amorphous ternary oxide containing indium and gallium in a mole ratio of 3 to 1, O atom (bonded to 3 In and 1 Ga; 3.58 Å from the defect) at an O vacancy (charge +2; the missing O was bonded to 4 In; nearest metals In at 2.1 Å, In at 2.2 Å, In at 2.4 Å, In at 2.6 Å and In at 3.5 Å) | HSE06 on r2SCAN geometries (remark: such values missed their lab check; a learned potential made the glass; the structure isn't a minimum in HSE06) | quadrupole coupling C_Q of ¹⁷O: -2.35 MHz
wurtzite GaN (space group P63mc), In-N pair (In_Ga–N_i), spin-polarized, total moment 2 μB at charge state +1 and 1 μB at charge state 0, not the lowest-energy structure but a metastable one at charge state 0 | r2SCAN + one-dimensional multiphonon theory with HSE06 coupling (remark: the pair isn't bound at some charges; other routes probably dominate; such values missed their lab check badly, and real capture can be far faster) | direct multiphonon capture cross-section at 300 K (electron capture at charge +1): 5.7e-16 cm²
hydroxylated β-Ga2O3(010), with 5.8 terminal OH and 5.8 bridging OH per nm², reaction O-H* + O-ZnEt* → (O)2Zn* + C2H6 (later ligand exchange; following O-H* + ZnEt2 → O-ZnEt* + C2H6; the grafted Zn is bonded to one O and two OH of the surface), 1.37 nm² cell | transition-state theory on ωB97M-V//r2SCAN+rVV10 (remark: r2SCAN+rVV10 missed its lab check on barriers; a higher saddle may lie on the way) | log10 of the rate constant of crossing the barrier in s⁻¹ (100 °C): -5.3 | log10 of the rate constant of crossing the barrier in s⁻¹ (200 °C): -1.6 | log10 of the rate constant of crossing the barrier in s⁻¹ (300 °C): 0.8 | log10 of the rate constant of crossing the barrier in s⁻¹ (400 °C): 2.5
monoclinic ZrO2 (space group P21/c), C on O's site next to Sr on Zr's site, charge +2, on the O site with 3 Zr at 2.05 to 2.16 Å, atom: C with 2 O at 1.31 to 1.32 Å and 2 Zr at 2.36 to 2.64 Å, part of the defect | HSE06 ΔSCF on r2SCAN geometries (remark: such values missed their lab check) | core-level C 1s binding-energy shift (relative to interstitial C at charge +4): -3.82 eV
rutile SnO2 (space group P42/mnm), S on O's site, net spin 1 μB at charge +1 and 0 μB at charge 0 | DD-r2SCAN (remark: one charge is never the lowest (negative U); such barriers missed their lab check, and real ones can be far lower) | classical capture barrier from the configuration-coordinate curves (electron capture at charge +1): 0.68 eV | Marcus capture barrier (electron capture at charge +1): 0.59 eV | classical capture barrier from the configuration-coordinate curves (hole capture at charge 0): 0.20 eV | Marcus capture barrier (hole capture at charge 0): 0.16 eV
amorphous ternary oxide containing indium and gallium in a mole ratio of 1 to 2, O atom (bonded to 2 In and 2 Ga; to 1 In and 2 Ga without the defect; 3.57 Å from the defect) at an O vacancy with one H 3.6 Å away (charge -1; as H on metal; the missing O was bonded to 1 In and 2 Ga; the metals nearest to the vacant site are In at 1.5 Å, Ga at 1.7 Å, In at 2.5 Å, Ga at 3.0 Å and Ga at 3.3 Å) | LAK on r2SCAN geometries (remark: such values missed their lab check; a learned potential made the glass; metals trap two of the electrons, and in HSE06 such forms are almost never as stable as charge +1) | quadrupole coupling C_Q of ¹⁷O: 2.19 MHz
the gas-phase reaction Y(OMe)3 + NH3 → Y(NH2)(OMe)2 + MeOH | transition-state theory on ωB97M(2)//ωB97M-V (remark: not checked against measurements; the saddle lies below the separated products; the reactants first form a complex; the barrier from the reactants' complex may be much higher) | log10 of the rate per molecule in s⁻¹ under 100 Pa of the co-reactant (200 °C): -1.2 | log10 of the rate per molecule in s⁻¹ under 100 Pa of the co-reactant (300 °C): 0.3 | log10 of the rate per molecule in s⁻¹ under 100 Pa of the co-reactant (400 °C): 1.5
amorphous ternary oxide containing gallium and zinc in a mole ratio of 1 to 1, Zn atom (bonded to 4 O; 3.34 Å from the defect) at interstitial H (charge -1; as H on metal; nearest metals Ga at 1.5 Å, Zn at 2.8 Å, Zn at 2.9 Å, Ga at 3.1 Å and Ga at 3.2 Å) | HSE06 on r2SCAN geometries (remark: such values missed their lab check; a learned potential made the glass; usually not the lowest form at this charge) | quadrupole coupling C_Q of ⁶⁷Zn: -25.1 MHz
adsorbate-free (111) surface of CoSi2 with Si/Co/Si as its top three atomic layers, C atom (bonded to O and Co, and to Co of the surface) of intact adsorbed Co2(CO)8, adsorbed at an areal density of 0.91/nm² | r2SCAN ΔSCF on r2SCAN+rVV10 geometries (remark: not checked against measurements; at best metastable, as a reacted form is lower) | core-level C 1s binding-energy shift (relative to C bonded to O and Co in gaseous Co2(CO)8, a mean over 6 such atoms, after adding the adsorbate-free surface's work function): -3.51 eV | initial-state part of the C 1s shift (relative to C bonded to O and Co in gaseous Co2(CO)8, a mean over 6 such atoms, after adding the adsorbate-free surface's work function): 0.15 eV | final-state (screening) part of the C 1s shift (relative to C bonded to O and Co in gaseous Co2(CO)8, a mean over 6 such atoms, after adding the adsorbate-free surface's work function): -3.66 eV
oxidative addition reaction Mo(CH2CHCHCH2)2 + SiH2Cl2 → MoH(CH2CHCHCH2)2(SiHCl2) in the gas phase | ωB97X-D3(BJ) | Hirshfeld charge on the Mo in the first reactant: 0.45 e | Si-H distance (reacting bond in the second reactant): 1.47 Å | Si-H Mayer bond order (reacting bond in the second reactant): 0.94 | Hirshfeld charge on the Si in the second reactant: 0.35 e
amorphous In-Zn oxide (In:Zn = 1:3), O atom (bonded to 1 In and 3 Zn; 3.04 Å from the defect) at interstitial H (charge -1; as H on metal; nearest metals Zn at 1.6 Å, In at 1.9 Å, Zn at 2.4 Å, Zn at 3.1 Å and Zn at 3.4 Å) | r²SCAN (remark: not checked against measurements; a learned potential made the glass; usually not the lowest form at this charge; without the cell's charged background, about 0.2 eV higher per unit of positive charge; with the core hole its sign may differ) | initial-state O 1s binding-energy shift (relative to its element's mean in the defect-free film): -0.03 eV | initial-state O 1s binding-energy shift (relative to the same atom without the defect): 0.02 eV
Mo at the Cu(111)/TiN(111) coincidence interface with N-terminated TiN, solute replacing Cu, d = 0.3 Å from the interface plane, solute density 1/0.66 nm⁻², coincidence cell 4:3, twist 30°, ε(TiN) = -2.4%, -2.4% | r²SCAN (remark: not checked against measurements; an idealized interface, with no sites tried inside the TiN; the two sides sheared, so it depends on the coverage) | segregation energy from a substitutional site in bulk Cu (negative if bound): -1.62 eV